Relaxed structures from a DFT study of a free-standing (010) film of 6 cation layers cut from polar orthorhombic (Pca21) HfO2; polar axis c, 2×1 cell, bare, doped with 2 Gd for Hf and 1 O vacancy per 53 Å² cell

They can include metastable forms, forms that only their symmetry keeps from distorting, and reference structures, such as a clean host or a free molecule. Many lattices were held, and may come from another functional. Learned potentials proposed many of the starting structures, and made any amorphous part.

A film (2 Gd, 22 Hf and 47 O atoms), relaxed in r2SCAN+rVV10:
71
Lattice="10.0762 0 0 0 5.2247 0 0 0 28.8" pbc="T T F"
O 9.659 3.342 7.024
O 2.436 3.341 7.085
O 7.432 1.14 7.24
O 4.625 1.016 7.426
Hf 0.941 4.284 8.023
Hf 8.689 2.201 8.288
Hf 3.674 2.478 8.316
Hf 6.181 0.293 8.472
O 9.881 0.591 8.872
O 4.979 3.871 9.185
O 7.548 3.884 9.179
O 2.414 4.064 9.521
O 2.49 1.417 9.606
O 0.02 3.231 9.59
O 7.532 1.245 9.888
O 5.04 1.377 9.884
Hf 8.889 4.911 10.598
Hf 3.719 5.158 10.632
Hf 6.279 2.836 10.687
Hf 1.555 2.707 10.899
O 0.609 4.568 11.643
O 5.602 4.591 11.609
O 8.077 3.317 11.66
O 3.228 3.461 11.794
O 2.94 0.905 12.255
O 8.194 0.63 12.385
O 0.471 1.904 12.375
O 5.669 1.965 12.459
Hf 6.352 0.166 13.317
Hf 8.778 2.416 13.345
Hf 1.227 0.181 13.38
Hf 3.847 2.453 13.449
O 0.003 3.836 14.297
O 2.534 4.019 14.332
O 7.558 3.981 14.337
O 5.066 3.866 14.362
O 2.531 1.381 14.728
O 7.561 1.363 14.739
O 0.003 1.25 14.751
O 5.058 1.218 14.76
Hf 1.275 2.802 15.687
Hf 6.316 2.78 15.714
Hf 8.825 5.045 15.676
Hf 3.796 5.051 15.73
O 8.166 3.271 16.642
O 0.629 4.57 16.612
O 3.128 3.276 16.67
O 5.614 4.515 16.74
O 8.148 0.649 17.402
O 3.114 0.694 17.423
O 0.582 1.948 17.425
O 5.641 1.917 17.435
Hf 8.815 2.409 18.338
Hf 1.251 0.212 18.352
Hf 6.279 0.174 18.448
Hf 3.816 2.447 18.421
O 10.048 3.945 19.195
O 7.585 3.877 19.277
O 2.445 3.967 19.276
O 5.014 3.903 19.463
O 2.473 1.402 19.723
O 7.624 1.36 19.733
O 5.043 1.252 19.775
O 0.023 1.236 19.938
Hf 1.239 2.893 20.616
Hf 8.751 4.948 20.629
Gd 6.367 2.777 20.827
Gd 3.654 5.065 20.802
O 9.918 3.792 21.743
O 7.068 4.681 21.7
O 2.808 3.288 21.776

A film (2 Gd, 22 Hf and 47 O atoms), relaxed in r2SCAN+rVV10:
71
Lattice="10.0762 0 0 0 5.2247 0 0 0 28.9" pbc="T T F"
O 9.66 3.443 6.993
O 2.438 3.466 7.046
O 7.44 1.239 7.207
O 4.633 1.133 7.381
Hf 0.938 4.392 7.992
Hf 8.691 2.305 8.259
Hf 3.675 2.59 8.269
Hf 6.181 0.403 8.435
O 9.879 0.695 8.848
O 4.975 3.984 9.14
O 7.547 3.988 9.148
O 2.486 1.523 9.55
O 2.408 4.168 9.487
O 0.02 3.334 9.56
O 5.035 1.492 9.841
O 7.528 1.35 9.856
Hf 3.716 0.045 10.586
Hf 6.275 2.945 10.65
Hf 8.884 5.012 10.568
Hf 1.561 2.803 10.863
O 8.07 3.42 11.635
O 0.595 4.66 11.619
O 5.605 4.707 11.559
O 3.226 3.582 11.754
O 2.918 1.031 12.19
O 0.464 2.011 12.34
O 8.197 0.736 12.356
O 5.662 2.071 12.417
Hf 1.224 0.285 13.341
Hf 6.344 0.279 13.276
Hf 8.789 2.519 13.313
Hf 3.832 2.571 13.408
O 0.012 3.918 14.322
O 5.056 3.996 14.279
O 2.513 4.135 14.29
O 7.568 4.092 14.305
O 0.017 1.332 14.732
O 5.042 1.335 14.714
O 2.514 1.499 14.657
O 7.567 1.473 14.712
Hf 6.309 2.897 15.625
Hf 8.86 5.125 15.639
Hf 1.281 2.871 15.736
Hf 3.732 5.171 15.672
O 3.14 3.375 16.593
O 5.512 4.623 16.645
O 8.086 3.47 16.709
O 0.562 4.625 16.706
O 2.958 0.853 17.316
O 8.219 0.854 17.342
O 5.663 2.108 17.354
O 0.553 2.064 17.455
Hf 6.461 0.224 18.159
Hf 3.815 2.45 18.337
Hf 1.204 0.272 18.446
Hf 8.805 2.545 18.437
O 2.515 4.013 19.138
O 4.978 0.907 19.309
O 7.309 3.931 19.275
O 9.965 3.982 19.479
O 7.482 1.388 19.712
O 10.027 1.299 19.827
O 2.61 1.404 19.79
O 4.709 3.484 20.153
Gd 1.387 2.913 20.733
Gd 8.506 4.981 20.806
Hf 3.798 5.2 20.776
Hf 6.187 2.387 20.889
O 2.262 4.566 21.842
O 5.181 0.978 21.874
O 7.587 3.295 21.907

A film (2 Gd, 22 Hf and 47 O atoms), relaxed in r2SCAN+rVV10:
71
Lattice="10.0762 0 0 0 5.2247 0 0 0 28.9" pbc="T T F"
O 2.427 3.445 7.036
O 9.65 3.421 6.985
O 7.43 1.22 7.199
O 4.623 1.111 7.371
Hf 0.927 4.371 7.983
Hf 8.68 2.285 8.252
Hf 3.664 2.568 8.258
Hf 6.17 0.382 8.426
O 9.868 0.673 8.84
O 4.964 3.963 9.129
O 7.537 3.967 9.14
O 2.476 1.502 9.539
O 2.397 4.146 9.478
O 0.009 3.314 9.552
O 5.025 1.472 9.828
O 7.518 1.329 9.85
Hf 3.706 0.023 10.574
Hf 6.265 2.925 10.639
Hf 8.874 4.992 10.562
Hf 1.55 2.782 10.854
O 5.598 4.687 11.547
O 8.058 3.4 11.629
O 0.583 4.636 11.615
O 3.21 3.565 11.747
O 2.904 1.008 12.176
O 0.455 1.988 12.333
O 8.192 0.716 12.356
O 5.647 2.044 12.402
Hf 1.215 0.266 13.337
Hf 6.334 0.262 13.267
Hf 8.784 2.509 13.306
Hf 3.82 2.545 13.394
O 5.04 3.979 14.241
O 0.007 3.901 14.319
O 2.5 4.108 14.297
O 7.557 4.07 14.304
O 2.507 1.475 14.641
O 0.019 1.33 14.738
O 5.029 1.324 14.708
O 7.559 1.472 14.702
Hf 6.274 2.888 15.613
Hf 8.854 5.126 15.613
Hf 1.308 2.855 15.746
Hf 3.725 5.141 15.672
O 3.178 3.33 16.595
O 5.527 4.634 16.57
O 0.551 4.611 16.692
O 7.996 3.552 16.765
O 2.897 0.823 17.29
O 8.263 0.901 17.286
O 5.68 2.094 17.376
O 0.554 2.096 17.503
Hf 6.507 0.156 18.117
Hf 1.16 0.292 18.429
Hf 3.861 2.325 18.366
Hf 8.76 2.588 18.419
O 2.473 3.95 19.077
O 4.884 0.616 19.159
O 7.28 3.938 19.372
O 9.935 4.067 19.468
O 7.489 1.407 19.56
O 2.509 1.375 19.798
O 10.004 1.389 19.905
O 4.653 3.127 20.256
Hf 1.326 2.927 20.365
Hf 6.395 2.396 20.892
Gd 3.867 5.064 20.925
Gd 8.374 5.081 20.983
O 6.032 0.627 21.695
O 2.033 3.946 21.816
O 7.849 3.194 21.915

A film (2 Gd, 22 Hf and 47 O atoms), relaxed in r2SCAN+rVV10:
71
Lattice="10.0762 0 0 0 5.2247 0 0 0 29" pbc="T T F"
O 9.655 3.367 7.024
O 2.431 3.373 7.085
O 7.428 1.166 7.24
O 4.621 1.048 7.426
Hf 0.935 4.312 8.024
Hf 8.684 2.228 8.289
Hf 3.669 2.508 8.314
Hf 6.176 0.322 8.472
O 9.875 0.618 8.873
O 4.973 3.901 9.183
O 7.543 3.911 9.18
O 2.406 4.094 9.522
O 2.484 1.448 9.603
O 0.015 3.259 9.591
O 7.526 1.273 9.887
O 5.034 1.407 9.884
Hf 8.883 4.938 10.599
Hf 3.712 5.189 10.631
Hf 6.274 2.864 10.687
Hf 1.551 2.735 10.9
O 0.6 4.595 11.648
O 5.596 4.621 11.605
O 8.072 3.344 11.662
O 3.222 3.495 11.794
O 2.931 0.941 12.249
O 8.189 0.66 12.382
O 0.466 1.936 12.377
O 5.667 1.996 12.46
Hf 6.346 0.19 13.314
Hf 8.777 2.44 13.346
Hf 1.223 0.211 13.382
Hf 3.84 2.489 13.448
O 0 3.86 14.317
O 7.561 4.01 14.333
O 2.527 4.058 14.333
O 5.059 3.899 14.36
O 5.049 1.238 14.749
O 2.523 1.423 14.723
O 7.563 1.377 14.743
O 0 1.27 14.754
Hf 1.263 2.823 15.712
Hf 6.321 2.794 15.69
Hf 3.771 5.091 15.728
Hf 8.832 5.059 15.684
O 0.625 4.61 16.638
O 3.1 3.327 16.678
O 8.163 3.3 16.65
O 5.542 4.503 16.762
O 8.137 0.663 17.429
O 3.065 0.768 17.406
O 5.685 1.948 17.386
O 0.571 1.993 17.438
Hf 6.361 0.066 18.411
Hf 1.268 0.247 18.358
Hf 8.723 2.399 18.399
Hf 3.879 2.488 18.383
O 9.994 3.956 19.185
O 7.51 3.812 19.291
O 2.51 4.048 19.344
O 5.039 1.115 19.51
O 5.008 3.805 19.646
O 0.002 1.306 19.801
O 2.578 1.487 19.831
O 7.532 1.305 19.91
Hf 1.174 2.903 20.33
Hf 6.191 2.607 20.803
Gd 3.892 0.124 20.996
Gd 8.76 4.879 20.953
O 0.612 3.943 21.828
O 7.116 3.881 21.939
O 4.829 1.79 21.976

A film (2 Gd, 22 Hf and 47 O atoms), relaxed in r2SCAN+rVV10:
71
Lattice="10.0762 0 0 0 5.2247 0 0 0 29" pbc="T T F"
O 9.619 3.362 7.021
O 2.395 3.353 7.09
O 7.391 1.16 7.239
O 4.584 1.034 7.431
Hf 0.902 4.305 8.019
Hf 8.65 2.221 8.285
Hf 3.636 2.496 8.322
Hf 6.143 0.311 8.474
O 9.846 0.614 8.87
O 4.941 3.889 9.186
O 7.511 3.903 9.179
O 2.374 4.094 9.521
O 2.455 1.441 9.62
O 10.058 3.256 9.588
O 7.497 1.265 9.885
O 5.005 1.395 9.886
Hf 8.852 4.932 10.598
Hf 3.687 5.175 10.638
Hf 6.246 2.853 10.691
Hf 1.513 2.738 10.896
O 5.576 4.613 11.602
O 8.046 3.34 11.666
O 0.568 4.589 11.658
O 3.204 3.464 11.783
O 2.917 0.901 12.275
O 8.171 0.662 12.375
O 0.457 1.934 12.39
O 5.647 1.984 12.461
Hf 6.337 0.18 13.309
Hf 8.764 2.439 13.349
Hf 1.194 0.2 13.398
Hf 3.801 2.458 13.448
O 5.03 3.877 14.338
O 10.05 3.861 14.343
O 2.496 4.026 14.327
O 7.552 4.013 14.346
O 5.023 1.213 14.735
O 7.553 1.374 14.738
O 10.051 1.265 14.755
O 2.494 1.4 14.759
Hf 6.322 2.794 15.646
Hf 3.737 5.06 15.692
Hf 8.843 5.067 15.749
Hf 1.192 2.827 15.751
O 3.015 3.301 16.682
O 8.116 3.307 16.679
O 5.511 4.447 16.728
O 0.596 4.593 16.718
O 5.674 1.846 17.311
O 3.064 0.619 17.447
O 0.483 1.935 17.437
O 8.103 0.675 17.461
Hf 3.893 2.393 18.234
Hf 6.29 0.087 18.364
Hf 8.727 2.425 18.424
Hf 1.281 0.341 18.539
O 10.022 3.983 19.227
O 7.481 3.888 19.308
O 4.849 3.826 19.39
O 4.995 1.134 19.546
O 2.452 1.912 19.563
O 10.018 1.344 19.893
O 7.447 1.454 19.855
O 2.234 4.621 20.264
Hf 6.02 2.743 20.639
Hf 1.04 3.033 20.574
Gd 8.552 5.003 20.941
Gd 4.19 0.086 21.238
O 6.367 4.481 21.622
O 4.68 2.093 21.929
O 9.899 3.592 21.979

A film (2 Gd, 22 Hf and 47 O atoms), relaxed in r2SCAN+rVV10:
71
Lattice="10.0762 0 0 0 5.2247 0 0 0 29.2" pbc="T T F"
O 9.552 3.54 7.023
O 2.328 3.622 7.053
O 7.335 1.335 7.219
O 4.528 1.256 7.368
Hf 0.817 4.494 8.036
Hf 8.574 2.405 8.284
Hf 3.55 2.701 8.256
Hf 6.056 0.513 8.434
O 9.744 0.785 8.881
O 4.85 4.096 9.144
O 7.422 4.091 9.172
O 2.343 1.613 9.498
O 2.291 4.23 9.521
O 9.968 3.417 9.592
O 4.899 1.604 9.837
O 7.39 1.457 9.872
Hf 3.568 0.168 10.576
Hf 6.144 3.052 10.645
Hf 8.755 5.115 10.599
Hf 1.439 2.867 10.899
O 0.439 4.729 11.64
O 5.413 4.782 11.601
O 7.901 3.534 11.68
O 2.967 3.826 11.878
O 2.739 1.251 12.086
O 0.276 2.05 12.314
O 8.036 0.83 12.376
O 5.488 2.156 12.398
Hf 1.109 0.366 13.349
Hf 6.22 0.386 13.286
Hf 8.677 2.651 13.335
Hf 3.734 2.742 13.381
O 10 4.018 14.315
O 4.956 4.104 14.378
O 7.43 4.195 14.406
O 2.352 1.717 14.487
O 2.434 4.313 14.495
O 4.902 1.446 14.717
O 7.393 1.65 14.664
O 9.972 1.401 14.765
Hf 8.687 0.058 15.636
Hf 6.115 2.965 15.739
Hf 3.622 0.186 15.767
Hf 1.259 2.918 15.852
O 2.798 1.628 16.911
O 10.016 4.343 16.867
O 4.949 4.377 16.925
O 7.482 3.931 16.991
O 8.031 1.244 17.137
O 2.473 4.133 17.087
O 5.389 1.867 17.353
O 0.424 1.952 17.445
Hf 8.865 2.893 18.038
Hf 3.807 2.939 18.179
Gd 6.499 0.325 18.455
Gd 1.222 0.223 18.621
O 3.323 1.358 19.544
O 5.354 3.744 19.464
O 9.482 4.248 19.531
O 7.753 2.202 19.637
O 2.647 3.912 19.753
O 0.587 1.652 20.319
O 5.827 0.718 20.787
Hf 4.012 5.044 20.868
Hf 6.159 2.648 21.015
Hf 9.393 3.038 21.118
Hf 2.321 2.391 21.287
O 4.301 3.236 21.797
O 7.668 3.171 22.117
O 2.913 0.737 22.159
O 0.898 3.441 22.177

A film (2 Gd, 22 Hf and 47 O atoms), relaxed in r2SCAN+rVV10:
71
Lattice="10.0762 0 0 0 5.2247 0 0 0 29" pbc="T T F"
O 2.43 3.388 7.049
O 9.67 3.355 7.001
O 7.416 1.163 7.202
O 4.61 1.035 7.357
Hf 0.944 4.289 8.015
Hf 8.674 2.225 8.245
Hf 3.647 2.474 8.265
Hf 6.146 0.313 8.419
O 9.872 0.609 8.813
O 4.962 3.873 9.063
O 7.551 3.908 9.129
O 2.404 4.047 9.519
O 2.443 1.426 9.562
O 0.005 3.243 9.601
O 7.511 1.28 9.842
O 4.986 1.397 9.823
Hf 8.935 4.943 10.518
Hf 6.24 2.863 10.575
Hf 3.653 5.181 10.618
Hf 1.583 2.71 10.945
O 5.547 4.639 11.42
O 0.606 4.628 11.64
O 7.947 3.515 11.697
O 3.251 3.49 11.83
O 2.777 0.983 12.176
O 8.29 0.772 12.256
O 0.446 2.013 12.426
O 5.719 2.056 12.383
Hf 6.505 0.114 13.018
Hf 8.704 2.514 13.309
Hf 1.174 0.249 13.424
Hf 3.872 2.317 13.441
O 4.79 0.511 14.02
O 9.935 3.979 14.223
O 2.468 4.015 14.362
O 7.397 3.989 14.397
O 7.408 1.388 14.579
O 9.976 1.393 14.745
O 4.935 3.294 14.84
O 2.546 1.396 14.943
Hf 8.679 5.144 15.639
Hf 1.137 2.932 15.677
Hf 3.995 4.915 15.683
Hf 6.459 2.578 16
O 0.294 4.598 16.537
O 5.154 1.098 16.646
O 7.896 3.716 16.935
O 2.708 3.913 17.089
O 7.885 1.207 17.159
O 5.243 3.786 17.28
O 0.464 2.034 17.366
Gd 1.285 0.148 18.337
Gd 6.407 0.101 18.422
Hf 8.888 2.433 18.562
Hf 3.886 3.183 18.698
O 2.687 1.677 19.239
O 5.144 1.729 19.393
O 0.007 3.894 19.359
O 7.656 3.787 19.488
O 0.051 1.314 20.002
O 7.677 1.288 20.05
O 2.618 4.247 19.986
O 5.093 4.236 20.113
Hf 3.888 0.713 20.803
Hf 1.316 2.776 20.802
Hf 6.415 2.752 20.946
Hf 8.887 4.842 20.855
O 2.447 1.563 21.836
O 5.276 1.5 21.949
O 0.259 3.981 21.904
O 7.502 3.998 21.999

A film (2 Gd, 22 Hf and 47 O atoms), relaxed in r2SCAN+rVV10:
71
Lattice="10.0762 0 0 0 5.2247 0 0 0 29" pbc="T T F"
O 9.696 3.414 7.023
O 2.46 3.441 7.092
O 7.436 1.233 7.219
O 4.62 1.102 7.4
Hf 0.966 4.359 8.032
Hf 8.698 2.283 8.269
Hf 3.677 2.547 8.323
Hf 6.175 0.373 8.439
O 9.903 0.677 8.848
O 4.986 3.946 9.14
O 7.57 3.97 9.138
O 2.483 1.518 9.641
O 0.03 3.317 9.615
O 2.418 4.15 9.551
O 7.535 1.326 9.858
O 5.033 1.451 9.854
Hf 6.287 2.919 10.623
Hf 8.936 4.993 10.557
Hf 3.696 0.033 10.659
Hf 1.567 2.809 10.96
O 5.567 4.679 11.533
O 8.053 3.473 11.66
O 0.608 4.679 11.705
O 3.234 3.562 11.848
O 8.285 0.802 12.292
O 2.9 0.993 12.285
O 5.699 2.108 12.386
O 0.525 2.05 12.488
Hf 6.5 0.231 13.112
Hf 8.783 2.546 13.358
Hf 1.226 0.292 13.483
Hf 3.87 2.483 13.466
O 7.496 4.043 14.26
O 5.07 0.969 14.4
O 10.04 3.96 14.378
O 2.524 4.113 14.435
O 7.537 1.435 14.63
O 4.991 3.659 14.698
O 10.04 1.337 14.843
O 2.586 1.513 14.885
Hf 8.647 5.04 15.691
Hf 6.242 2.528 15.844
Hf 1.234 2.946 15.774
Hf 3.977 5.145 15.782
O 7.823 3.417 16.674
O 4.716 1.564 16.807
O 0.098 4.356 16.923
O 2.614 4.189 17.083
O 7.586 0.856 17.184
O 5.36 4.209 17.174
O 0.95 1.702 17.359
Gd 9.001 2.357 18.284
Gd 3.952 2.937 18.488
Hf 1.337 5.2 18.552
Hf 6.483 5.186 18.678
O 2.734 1.308 19.314
O 5.284 1.405 19.42
O 0.169 3.75 19.446
O 7.703 3.759 19.407
O 0.208 1.04 20.008
O 2.606 4.073 20.023
O 7.724 1.075 20.082
O 5.236 4.066 20.09
Hf 3.93 0.473 20.837
Hf 6.481 2.543 20.942
Hf 1.397 2.569 20.867
Hf 8.998 4.653 20.876
O 2.539 1.37 21.905
O 5.312 1.372 21.965
O 0.303 3.728 21.977
O 7.606 3.761 21.971

A film (2 Gd, 22 Hf and 47 O atoms), relaxed in r2SCAN+rVV10:
71
Lattice="10.0762 0 0 0 5.2247 0 0 0 29.1" pbc="T T F"
O 9.666 3.453 7.017
O 2.431 3.443 7.108
O 7.405 1.261 7.212
O 4.587 1.118 7.411
Hf 0.943 4.385 8.033
Hf 8.668 2.314 8.257
Hf 3.653 2.562 8.343
Hf 6.151 0.394 8.438
O 9.879 0.71 8.841
O 7.54 3.997 9.131
O 4.965 3.961 9.16
O 0.006 3.347 9.604
O 2.402 4.181 9.56
O 2.467 1.539 9.672
O 7.508 1.355 9.842
O 5.014 1.461 9.864
Hf 8.902 5.028 10.546
Hf 6.258 2.94 10.635
Hf 3.686 0.046 10.685
Hf 1.537 2.844 10.957
O 8.029 3.496 11.638
O 5.549 4.691 11.561
O 0.572 4.691 11.707
O 3.201 3.564 11.876
O 8.253 0.845 12.264
O 2.912 0.975 12.332
O 5.642 2.116 12.397
O 0.523 2.049 12.474
Hf 6.483 0.283 13.133
Hf 8.778 2.596 13.331
Hf 1.215 0.291 13.475
Hf 3.859 2.484 13.499
O 7.548 4.139 14.235
O 10.054 3.964 14.378
O 5.059 0.964 14.493
O 2.524 4.104 14.47
O 7.498 1.555 14.579
O 5.009 3.646 14.73
O 10.012 1.339 14.796
O 2.567 1.493 14.92
Hf 8.634 5.116 15.67
Hf 1.205 2.915 15.777
Hf 3.925 5.083 15.806
Hf 6.198 2.485 15.959
O 7.592 3.689 16.796
O 0.025 4.297 16.908
O 7.617 1.105 17.03
O 4.675 1.475 16.958
O 2.56 4.016 17.148
O 5.084 4.001 17.234
O 0.801 1.636 17.294
Gd 8.959 2.468 18.294
Hf 1.275 0 18.503
Hf 3.93 2.955 18.599
Gd 6.457 5.208 18.558
O 2.728 1.391 19.151
O 0.133 3.84 19.447
O 5.191 1.612 19.49
O 7.689 3.72 19.564
O 0.192 1.107 19.948
O 2.609 4.063 19.87
O 5.079 4.047 20.101
O 7.713 1.131 20.237
Hf 3.954 0.536 20.816
Hf 1.331 2.626 20.811
Hf 8.892 4.704 20.933
Hf 6.465 2.582 21.022
O 2.499 1.403 21.801
O 5.299 1.322 22.003
O 0.271 3.746 21.967
O 7.532 3.842 22.083

A film (2 Gd, 22 Hf and 47 O atoms), relaxed in r2SCAN+rVV10:
71
Lattice="10.0762 0 0 0 5.2247 0 0 0 28.9" pbc="T T F"
O 4.956 1.336 7.021
O 7.751 1.402 7.035
O 2.711 3.754 7.042
O 9.996 3.821 7.026
Hf 6.376 0.521 8.144
Hf 3.86 2.555 8.072
Hf 8.898 2.596 8.071
Hf 1.339 4.631 8.151
O 2.617 1.04 8.912
O 0.063 1.09 8.925
O 5.099 4.065 8.909
O 7.661 4.117 8.903
O 5.145 1.523 9.565
O 7.646 1.466 9.61
O 0.109 3.632 9.572
O 2.606 3.685 9.623
Hf 1.342 2.184 10.445
Hf 6.401 2.973 10.419
Hf 3.854 5.209 10.405
Hf 8.911 5.172 10.414
O 5.669 4.709 11.337
O 0.638 0.457 11.382
O 3.109 1.65 11.433
O 8.162 3.518 11.435
O 8.194 0.872 12.111
O 5.7 2.124 12.144
O 3.16 4.324 12.138
O 0.696 3.081 12.18
Hf 6.451 0.276 13.053
Hf 3.867 2.623 13.067
Hf 8.944 2.566 13.14
Hf 1.351 4.88 13.169
O 7.608 3.98 14.027
O 0.093 1.093 14.111
O 2.666 1.142 14.1
O 5.193 4.046 14.176
O 5.095 1.364 14.366
O 7.575 1.443 14.473
O 0.1 3.777 14.482
O 2.738 3.795 14.587
Hf 3.935 0.052 15.423
Hf 6.352 2.771 15.412
Gd 1.355 2.32 15.592
Gd 8.816 5.162 15.599
O 8.011 3.155 16.542
O 5.28 1.505 16.847
O 5.044 4.044 16.8
O 2.775 0.987 16.886
O 0.096 1.158 17.143
O 7.64 0.6 17.383
O 2.219 3.712 17.373
Hf 3.829 2.558 17.97
Hf 8.579 2.166 18.269
Hf 5.967 5.207 18.296
Hf 1.345 0.061 18.391
O 9.912 3.804 18.888
O 7.32 3.679 19.043
O 4.71 1.196 19.301
O 2.338 1.721 19.3
O 4.746 3.785 19.43
O 7.266 1.204 19.81
O 9.855 1.168 19.779
O 2.14 4.437 20.189
Hf 8.492 4.763 20.405
Hf 6.002 2.657 20.626
Hf 0.94 2.788 20.62
Hf 3.343 0.759 20.893
O 6.96 4.096 21.519
O 9.704 3.822 21.604
O 4.853 1.634 21.832
O 2.001 1.734 21.879

A film (2 Gd, 22 Hf and 47 O atoms), relaxed in r2SCAN+rVV10:
71
Lattice="10.0762 0 0 0 5.2247 0 0 0 28.9" pbc="T T F"
O 7.454 1.562 7.04
O 9.905 3.7 6.992
O 2.601 3.842 6.981
O 4.723 1.28 7.075
Hf 3.685 2.622 8.04
Hf 8.763 2.574 8.076
Hf 1.14 4.651 8.096
Hf 6.208 0.588 8.181
O 9.821 0.905 8.596
O 4.969 4.117 8.937
O 7.531 4.182 8.943
O 2.441 1.191 9.025
O 2.492 3.793 9.492
O 4.998 1.612 9.612
O 10.073 3.579 9.623
O 7.519 1.549 9.674
Hf 3.696 0.032 10.349
Hf 8.846 0.055 10.362
Hf 6.287 3.089 10.419
Hf 1.472 2.495 10.727
O 0.54 0.68 11.12
O 5.465 4.788 11.403
O 7.959 3.747 11.56
O 2.999 1.403 11.736
O 2.931 3.965 11.876
O 8.179 1.035 12.18
O 5.666 2.203 12.191
O 0.487 3.13 12.358
Hf 6.416 0.371 12.992
Gd 1.308 5.167 13.121
Hf 3.853 2.692 13.174
Hf 8.797 2.737 13.231
O 5.156 4.084 14.209
O 7.568 4.222 14.203
O 2.65 1.385 14.318
O 9.97 1.309 14.36
O 5.107 1.388 14.417
O 7.528 1.564 14.577
O 2.728 3.957 14.609
O 10.018 4.004 14.751
Hf 3.873 0.16 15.476
Hf 6.297 2.889 15.495
Hf 8.74 0.126 15.551
Gd 1.287 2.527 15.675
O 8.009 3.376 16.577
O 5.25 1.663 16.918
O 5.014 4.179 16.851
O 2.733 1.103 16.985
O 0.004 1.152 17.108
O 7.606 0.729 17.235
O 2.201 3.829 17.431
Hf 3.796 2.675 18.027
Hf 8.555 2.291 18.235
Hf 5.96 0.111 18.308
Hf 1.321 0.183 18.41
O 9.892 3.88 18.915
O 7.308 3.81 19.042
O 4.688 1.297 19.342
O 2.312 1.836 19.355
O 4.739 3.908 19.467
O 7.251 1.319 19.725
O 9.834 1.273 19.774
O 2.112 4.549 20.222
Hf 8.49 4.871 20.404
Hf 5.989 2.771 20.629
Hf 0.92 2.896 20.65
Hf 3.322 0.868 20.932
O 6.942 4.224 21.512
O 9.673 3.931 21.625
O 1.977 1.841 21.919
O 4.844 1.764 21.851
